## gas-phase dissociative ionization e⁻ + SiH3(CH2Ph) → SiH3 + CH2Ph⁺ + 2 e⁻
CCSD(T)//ωB97X-D3(BJ) results
remark: not checked against measurements
thermodynamic energy threshold E_thr at 0 K: 10.42 eV

## gas-phase ion-pair dissociation e⁻ + WF3Cl2 → WF2Cl2⁺ + F⁻ + e⁻
PBE0-D3(BJ)//ωB97X-D3(BJ) results
remark: not checked against measurements
thermodynamic energy threshold E_thr at 0 K: 9.68 eV

## gas-phase ion-pair formation e⁻ + Al(vinyl)Cl → AlCl⁻ + C2H3⁺ + e⁻
B2GP-PLYP-D3(BJ)//ωB97X-D3(BJ) results
remark: not checked against measurements
thermodynamic energy threshold E_thr at 0 K: 10.32 eV

## SeBr⁻ formation through loss of neutral NH2 in DEA to gaseous SeBr(NH2)
PBE0-D3(BJ)//ωB97X-D3(BJ) results
remark: not checked against measurements
thermodynamic energy threshold E_thr at 0 K: 0.16 eV

## gas-phase dissociative electron capture by [CuBr]2 to give CuBr and the CuBr⁻ anion
B2GP-PLYP-D3(BJ)//ωB97X-D3(BJ) results
remark: not checked against measurements
thermodynamic energy threshold E_thr at 0 K: 1.01 eV

## gas-phase dissociative ionization e⁻ + CuF(vtms) → Cu(vtms) + F⁺ + 2 e⁻, vtms: vinyltrimethylsilane
ωB97M-V//ωB97X-D3(BJ) results
remark: not checked against measurements
thermodynamic energy threshold E_thr at 0 K: 23.17 eV

## gas-phase ion-pair formation e⁻ + PH2(OiPr) → PH(OiPr)⁺ + H⁻ + e⁻
B2GP-PLYP-D3(BJ)//ωB97X-D3(BJ) results
remark: not checked against measurements
thermodynamic energy threshold E_thr at 0 K: 10.17 eV

## gas-phase ion-pair formation e⁻ + Te(OH)(OiPr) → Te(OH)⁻ + OiPr⁺ (rearranged) + e⁻
B2GP-PLYP-D3(BJ)//ωB97X-D3(BJ) results
remark: not checked against measurements
thermodynamic energy threshold E_thr at 0 K: 6.34 eV

## the gas-phase dissociative electron attachment e⁻ + SeH(OEt) → Se(OEt)⁻ + H
B2GP-PLYP-D3(BJ)//ωB97X-D3(BJ) results
remark: not checked against measurements
thermodynamic energy threshold E_thr at 0 K: 1.08 eV

## ion-pair dissociation of gaseous CuBr into Cu⁺ and Br⁻ by electron impact
CCSD(T)//ωB97X-D3(BJ) results
remark: not checked against measurements
thermodynamic energy threshold E_thr at 0 K: 7.76 eV

## dissociative electron attachment to gas-phase ZrOF yielding O⁻ and ZrF
ωB97M-V//ωB97X-D3(BJ) results
remark: not checked against measurements; a ground state's spin is unsure
thermodynamic energy threshold E_thr at 0 K: 6.05 eV

## gas-phase dissociative electron attachment e⁻ + GaMe2(OPh) → GaMe(OPh) + CH3⁻
PBE0-D3(BJ)//ωB97X-D3(BJ) results
remark: not checked against measurements
thermodynamic energy threshold E_thr at 0 K: 3.19 eV

## gas-phase dissociative electron attachment e⁻ + WO2Me → W(O)Me + O⁻
ωB97M-V//ωB97X-D3(BJ) results
remark: not checked against measurements
thermodynamic energy threshold E_thr at 0 K: 5.85 eV

## ion-pair production in the gas phase (e + BrCN → Br⁺ + CN⁻ + e), parent molecule: cyanogen bromide
PBE0-D3(BJ)//ωB97X-D3(BJ) results
remark: not checked against measurements
thermodynamic energy threshold E_thr at 0 K: 11.83 eV

## dissociative electron attachment to gas-phase SiFBrI2 yielding SiBrI2⁻ + F
r²SCAN-D4//ωB97X-D3(BJ) results
remark: not checked against measurements
thermodynamic energy threshold E_thr at 0 K: 3.05 eV

## gas-phase dissociative electron attachment e⁻ + Zr(CH2tBu)Cl3 → Zr(CH2tBu)Cl2 + Cl⁻
r²SCAN-D4//ωB97X-D3(BJ) results
remark: not checked against measurements
thermodynamic energy threshold E_thr at 0 K: 1.56 eV